Calculated properties

Al2InSc2N5 [I4/mmm], +1% uniaxial strain along [001] by r2SCAN meta-GGA (remark: doubtful) → mh* (harmonic average over directions) 0.379 m_e
RbLaF4 [R-3m] by optB88-vdW (remark: doubtful) → mh* (harmonic average over directions) 4.629 m_e
ordered SnS0.5Se0.5 [Pmn21], +3% biaxial strain in the (010) plane, other dimensions held by rev-vdW-DF2 → mh* (harmonic average over directions) 0.377 m_e, strain energy Es 11.49 meV/atom, mean in-plane stress (negative in compression) 2.224 GPa
Cd2CaP2 [P-3m1], -2% biaxial strain in the (0001) plane by DFT (PBEsol) → mh* (harmonic average over directions) 0.186 m_e, strain energy Es 8.917 meV/atom, mean in-plane stress (negative in compression) -3.204 GPa
CsLuTi2O6 [Amm2], at 1.5 GPa by mBJ → mh* (harmonic average over directions) 1.892 m_e
Ca2SrF6 [P-3m1] by DFT (PBE) → mh* (harmonic average over directions) 2.609 m_e, G_VRH 35.75 GPa, E_VRH 91.85 GPa, elastic stiffness coefficient c11 112.9 GPa, elastic stiffness coefficient c12 47.18 GPa
Cd2PI [P3m1] by r2SCAN meta-GGA → mh* (harmonic average over directions) 0.178 m_e
cristobalite-like boron phosphate, -1.5% uniaxial strain along [110] by DFT (PBE) (remark: doubtful) → mh* (harmonic average over directions) 3.843 m_e
ZnScInO4 [R3m], +2% uniaxial strain along [11-20] by DFT-LDA → mh* (harmonic average over directions) 1.972 m_e, strain energy Es 2.111 meV/atom, tension-positive uniaxial stress 2.853 GPa
GeSi7C8 [P3m1], +2% uniaxial strain along [0001] by r2SCAN meta-GGA → mh* (harmonic average over directions) 0.574 m_e, strain energy Es 7.040 meV/atom, tension-positive uniaxial stress 10.58 GPa
LiSbZr2O6 [P4/mmm] by AM05 (remark: doubtful) → mh* (harmonic average over directions) 1.664 m_e
double perovskite Cs2CuBiCl6 [Fm-3m], at 2 GPa by PBE+D3 → mh* (harmonic average over directions) 0.450 m_e